1. Pu₃Al (P4mm, No. 99), +3.6% (001) biaxial strain: PET-OMat-S (machine-learned potential) mean atomic volume 21.6 Å³ per atom
2. Mg₂AlSi₂ (Immm, No. 71), [010] axis strained uniaxially by +1.6%: CHGNet 0.3.0 (machine-learned potential) mean atomic volume 18.8 Å³ per atom
3. C₅H₄I₂OS₂ (C2/c, No. 15): optB86b-vdW calculated band-gap energy 1.94 eV
4. Gd₂Pd₆In (P3̄m1, No. 164): HSE06 hybrid DFT calculated band-gap energy 0.00 eV
5. MnFe₂Pt₂Ni₅ (P4/mmm, No. 123), [100] axis strained uniaxially by +0.5%: DFT (PBEsol) lattice parameter c 17.49 Å, crystal density 11.89 g/cc, mean distance to the closest neighbouring atom 2.505 Å, shortest Fe nearest-neighbour distance 2.471 Å, distance from iron to the furthest atom in its first coordination sphere 2.612 Å, average Poisson strain -0.155 %
6. AlGa₄NP₄ (P1, No. 1): r2SCAN meta-GGA calculated smallest direct gap 2.084 eV
7. Al₃N₂Sb (Immm, No. 71): r2SCAN meta-GGA crystal density 4.287 g/cc, mean distance to the closest neighbouring atom 2.051 Å, cell parameter a 2.866 Å, b lattice parameter 6.175 Å, lattice parameter c 10.10 Å, average N-site bond length (6 nearest neighbors) 2.241 Å
8. Fe₃Mn₂Pt₄Ni₃ (P2/m, No. 10): PET-OMat-S (machine-learned potential) (remark: not the ground state) isotropic shear modulus μ (Hill approximation) 73.41 GPa, E_VRH 186.4 GPa, ν_VRH 0.269, longitudinal wave velocity of the polycrystalline aggregate 4.251 km s⁻¹, vt (polycrystal) 2.389 km s⁻¹, Debye temperature ΘD from the average sound velocity 334.3 K
9. Ta₃Cr₅ (Cmmm, No. 65), uniaxially strained by +3% along [010], zero transverse strain: r2SCAN meta-GGA density of states N(E) averaged over approximately EF ± 0.2 eV 0.721 states/eV per atom, strain energy per atom 12.11 meV/atom, uniaxial stress σ (positive in tension) 9.153 GPa
10. Ta (Im3̄m, No. 229): AM05 density of states N(E) averaged over approximately EF ± 0.2 eV 1.363 states/eV per atom, average Fermi velocity 5.878 10⁵ m/s
11. Hf₄CuAl (P4/mmm, No. 123): optB88-vdW density of states N(E) averaged over approximately EF ± 0.2 eV 0.785 states/eV per atom
12. NbMn2Ga (Fm-3m): r2SCAN+rVV10 mean atomic volume 14.8 Å³ per atom